Crystal	Case	Functional	Remark	Result
As dangling bond backed by one each of Al, Ga and In, with an S atom added, near the interface of Al$_{2}$O$_{3}$ on As-terminated In$_{0.5}$Ga$_{0.5}$As(001)	0.8 Å inside In$_{0.5}$Ga$_{0.5}$As from interface 2, where its bottom As-terminated (001) surface meets Al$_{2}$O$_{3}$	HISS	one site in one model; the defect moves or rebonds away from this site; the site was built around H, so may be tight; a lower structure may be missing; the passivant also bonds to other atoms; not checked against measurements	binding energy (positive if bound) relative to a free S atom (charge +1 before and after) 2.68 eV; binding energy (positive if bound) relative to a free S atom (Fermi level at the VBM of In0.5Ga0.5As) 2.84 eV
V_O with added S near the a-SiO$_{2}$/a-InGaZnO$_{4}$ interface	distance from interface 1 into the amorphous InGaZnO$_{4}$: 3.3 Å	r2SCAN	one site in one model; includes a wider rearrangement of the stack; a lower structure may be missing; the passivant doesn't stay bonded at the defect; an unsure charge correction; not checked against measurements	binding energy (positive if bound) relative to a free S atom (Fermi level at the VBM of amorphous InGaZnO4) 8.78 eV; binding energy (positive if bound) relative to a free S atom (Fermi level at mid-gap of amorphous InGaZnO4) 5.76 eV; binding energy (positive if bound) relative to a free S atom (Fermi level at the CBM of amorphous InGaZnO4) 2.74 eV
Si dangling bond (backed by two N and one O) with added S near the interface of SiO2 on Si3N4	distance from interface 2 into the amorphous Si$_{3}$N$_{4}$: 0.7 Å	HISS	one site in one model; its depth differs with its charge; the site was built around H, so may be tight; a lower structure may be missing; the passivant also bonds to other atoms; a nearby site is lower; a lower state of another sort isn't counted; not checked against measurements	binding energy (positive if bound) relative to a free S atom (charge +1 before and after) 0.98 eV; binding energy (positive if bound) relative to a free S atom (Fermi level at the VBM of amorphous Si3N4) 0.98 eV
Si dangling bond (backed by two O and one Si) with added S near the interface of SiO2 on Si(001) (model 2)	distance from interface 1 into the amorphous SiO$_{2}$: 0.9 Å	HISS	one site in one model; the defect moves or rebonds away from this site; the site was built around H, so may be tight; a lower structure may be missing; the passivant also bonds to other atoms; includes a wider rearrangement of the stack; its rebonding leaves an atom further out short of a bond; not checked against measurements	binding energy (positive if bound) relative to a free S atom (Fermi level at the VBM of Si) 1.86 eV
V_O with added S near the a-HfO$_{2}$/a-SiO$_{2}$ interface	distance from interface 1 into the amorphous HfO$_{2}$: 0.3 Å	HSE06	one site in one model; a lower structure may be missing; not checked against measurements	binding energy (positive if bound) relative to a free S atom (Fermi level at mid-gap of amorphous HfO2) 3.95 eV
ordinary Si-Si bond with one extra S, near the interface of Si$_{4}$O$_{5}$N$_{2}$ with Si(001)	d$_{int}$ = 1.0 Å (in Si, from interface #1)	HISS	one site in one model; not checked against measurements	binding energy (positive if bound) relative to a free S atom (charge 0 before and after) 3.57 eV; binding energy (positive if bound) relative to a free S atom (Fermi level at the VBM of Si) 3.57 eV; binding energy (positive if bound) relative to a free S atom (Fermi level at mid-gap of Si) 3.57 eV; binding energy (positive if bound) relative to a free S atom (Fermi level at the CBM of Si) 3.57 eV
oxygen-vacancy–sulfur complex near the interface of Al$_{2}$O$_{3}$-capped GaN(0001)	0.8 Å into amorphous Al$_{2}$O$_{3}$ from interface 1 (Ga face, (0001), of GaN)	HISS	one site in one model; a lower structure may be missing; includes a wider rearrangement of the stack; not checked against measurements	binding energy (positive if bound) relative to a free S atom (charge +2 before and after) 1.86 eV; binding energy (positive if bound) relative to a free S atom (Fermi level at the VBM of GaN) 1.86 eV